Calculated properties

[PBEsol ΔSCF on r2SCAN+rVV10 geometries] bare Si(100), with buckled dimers (p(2×2)), C atom (bonded to 3 H and Pt; C-Pt 2.10 Å) of intact adsorbed Pt(MeCp)Me3, coverage 0.85 per nm² (remark: its lab check passed, but had no case like this; partly dissociated, with a bond stretched by over 18%; at best metastable, as a reacted form is lower; a charge-transfer final state, so the main line may lie higher): C 1s BE (vs. E_vac of the adsorbate-free surface, one-point calibration to experiment) = 288.32 eV
[RPBE ΔSCF on r2SCAN+rVV10 geometries] bare (110)-oriented molybdenum surface, C atom (in C2H5S; bonded to 3 H and C) of the adsorbed product of the step EtSH → SEt* + H* (EtSH dissociates at a bond to H), at a coverage of 0.89/nm² (remark: its lab check passed, but had no case like this; the product may have lower forms): C 1s core-level binding energy relative to E_F (calibrated against one experimental peak) = 285.19 eV
[PBEsol ΔSCF on r2SCAN+rVV10 geometries] (0001) face of low quartz (α-SiO2), terminated by geminal silanols at 9.7 per nm², C atom (in C12H31N4W; bonded to 3 H and N; C-N 1.47 Å; one of 2 alike) of reacted W(NtBu)2(NMe2)2 (turned into C12H31N4W (with H from the slab, on O)), at a coverage of 0.70/nm² (remark: its lab check passed, but had no case like this; other products may be lower): C 1s BE (vs. E_vac of the adsorbate-free surface, one-point calibration to experiment) = 291.08 eV
[RPBE ΔSCF on r2SCAN+rVV10 geometries] pristine C54 TiSi2(001), C atom (bonded to 2 C and O, and to Si of the surface) of intact adsorbed acetylacetone (enol), at a coverage of 0.64/nm² (remark: its lab check passed, but had no case like this; the thin slab distorts; the surface is metastable, as it has a lower form): C 1s core-level binding energy relative to E_F (calibrated against one experimental peak) = 286.03 eV
[r2SCAN ΔSCF on r2SCAN+rVV10 geometries] Ru(0001), with a quarter layer of O in hcp hollows (2×2), C atom (bonded to 3 H and N; one of 3 alike) of intact adsorbed NMe3, coverage 0.99 per nm² (remark: its lab check passed, but had no case like this): C 1s core-level binding energy relative to E_F (calibrated against one experimental peak) = 285.31 eV
[RPBE ΔSCF on r2SCAN+rVV10 geometries] Ir(111), with a quarter layer of O in fcc hollows (2×2), C atom (bonded to O and Ir of the surface) of reacted CF (split into CO (with O from the slab, on Ir) and F (on Ir)), coverage 0.98 per nm² (remark: its lab check passed, but had no case like this; other products may be lower): C 1s core-level binding energy relative to E_F (calibrated against one experimental peak) = 285.84 eV
[RPBE ΔSCF on r2SCAN+rVV10 geometries] uncovered (111) face of CoSi2 with a terminal silicon–cobalt–silicon trilayer, C atom (bonded to 3 H and Si; one of 2 alike) of intact adsorbed SiMe2(NMe2)2, at a coverage of 0.91/nm² (remark: its lab check passed, but had no case like this; the hole is probably overscreened in this small cell): C 1s core-level binding energy relative to E_F (calibrated against one experimental peak) = 284.97 eV
[RPBE ΔSCF on r2SCAN+rVV10 geometries] clean NiAl(110), C atom (in C6H18N3Si; bonded to 3 H and N; one of 6 alike) of reacted SiH(NMe2)3 (split into C6H18N3Si (on Al and Ni) and H (on Ni)), at a coverage of 1.08/nm² (remark: its lab check passed, but had no case like this; other products may be lower; the hole is probably overscreened in this small cell): C 1s core-level binding energy relative to E_F (calibrated against one experimental peak) = 285.83 eV